{"formula": "Ba2Fe2O5", "sg": "P4/mmm", "xc": "r²SCAN+U", "incompressibility [GPa]": 126}
{"formula": "FeLa3O6", "sg": "Cmc21", "xc": "a learned potential, quasi-harmonic to first order, on a structure that the potential relaxed and DFT didn't", "αc (300 K, MLIP) [ppm/°C]": 6.8}
{"formula": "TaMnO4", "sg": "P2/c", "case": "temperature: 300", "xc": "Boltzmann equation in r²SCAN", "remark": "without scattering by spins", "Tr(κL)/3 (r2SCAN, T = 300 K) [W/mK]": 8.65, "minimum over directions of the lattice thermal conductivity κl at 300 K from r2SCAN Boltzmann transport [W/mK]": 7.30, "κph anisotropy ratio (max/min, 300 K, r2SCAN-BTE)": 1.45}
{"formula": "ThBa6O8", "sg": "Fm-3m", "xc": "DFT-HSE06", "calculated smallest direct band-gap energy Eg,dir [eV]": 4.07, "calculated SOC-corrected band gap [eV]": 3.83, "ρ_calc [g/cm^3]": 5.97, "energy relative to competing phases [meV atom⁻¹]": 21}
{"formula": "Y3Bi2Te", "sg": "Immm", "xc": "phonons alone in r²SCAN, at 300 K", "electronic mean free path ℓ at T = 300 K [nm]": 10.9}
{"formula": "RhLaO3", "sg": "Pnma", "case": "temperature: 300", "measured": "thermal conductivity = 1.5 W/(m K) (GdFeO3 type, polycrystal, 300 K)", "xc": "Boltzmann equation in PET-MAD, on a structure that the potential relaxed and DFT didn't", "relative coherence contribution to the lattice thermal conductivity at 300 K (BTE, machine-learned potential) [%]": 10.03, "four-phonon scattering fraction for heat-carrying phonons at 300 K (BTE, MLIP) [%]": 8.1, "thermal-conductivity-weighted median phonon mean free path at 300 K from the BTE with a machine-learning interatomic potential [nm]": 13.4, "κ_lat (a axis, 300 K, MLIP-BTE) [W/mK]": 3.65, "lattice contribution to the thermal conductivity along b at 300 K (Boltzmann transport, ML interatomic potential) [W/mK]": 4.14, "κL,c(300 K) from MLIP + phonon BTE [W/mK]": 4.38}
{"formula": "Na2Ti6O13", "sg": "C2/m", "measured": "band gap = 3.5 eV (powder)", "xc": "r²SCANh", "calculated energy gap [eV]": 4.4}
{"formula": "Zr4Os2N", "sg": "Fd-3m", "case": "(111) surface", "xc": "DFT-r2SCAN", "surface formation energy [J/m²]": 2.3}
{"formula": "L12 Ir3Pa", "xc": "DFT-r2SCAN", "total magnetic moment per atom [μB/atom]": 0.0}
{"formula": "(001) ScSbS3 surface", "sg": "Pnma", "xc": "r²SCAN+rVV10", "surface formation energy [J/m²]": 0.2}
{"formula": "MgAg2GeO4", "sg": "I-4", "case": "temperature: 300", "xc": "Boltzmann equation in the hybrid HSE06", "average lattice thermal conductivity at 300 K from the Boltzmann transport equation (HSE06) [W/mK]": 1.02, "smallest principal value of the HSE06 BTE lattice thermal conductivity tensor at 300 K [W/mK]": 0.90, "κL anisotropy (max/min) at 300 K from the HSE06 phonon BTE": 1.19, "average phonon linewidth as a percentage of frequency at 300 K from a BTE calculation at the HSE06 level [%]": 6.80, "coherence fraction κC/κL at 300 K (HSE06, BTE) [%]": 30.00}
{"formula": "CdMgSi2As4", "sg": "I-4", "xc": "Boltzmann equation in the hybrid HSE06", "κL anisotropy (max/min) at 300 K from the HSE06 phonon BTE": 1.12, "smallest principal value of the HSE06 BTE lattice thermal conductivity tensor at 300 K [W/mK]": 9.68, "mean fractional phonon linewidth ⟨Γ/ω⟩ at T = 300 K from HSE06 [%]": 0.7, "average lattice thermal conductivity at 300 K from the Boltzmann transport equation (HSE06) [W/mK]": 10.48}
{"formula": "WSi2O6", "sg": "C2/c", "xc": "r²SCAN+U", "remark": "the magnetic order is undecided", "total magnetic moment per atom [μB/atom]": 0.2}
{"formula": "NbY3O7", "sg": "C2221", "xc": "DFT-HSE06", "phonon thermal conductivity in the direction of highest conductivity at 300 K from HSE06 Boltzmann transport calculations [W/mK]": 3.07}
{"formula": "La2OSeF2", "sg": "R-3m", "xc": "Boltzmann equation in the hybrid HSE06", "coherence fraction κC/κL at 300 K (HSE06, BTE) [%]": 10.18, "κL anisotropy (max/min) at 300 K from the HSE06 phonon BTE": 1.56, "smallest principal value of the HSE06 BTE lattice thermal conductivity tensor at 300 K [W/mK]": 2.09, "average phonon linewidth as a percentage of frequency at 300 K from a BTE calculation at the HSE06 level [%]": 3.13, "Tr(κph)/3 at 300 K at the HSE06 level [W/mK]": 2.87}
{"formula": "(31-1) Mo2Zr2C3 surface", "sg": "C2/m", "xc": "DFT-r2SCAN", "surface formation energy [J/m²]": 1.9}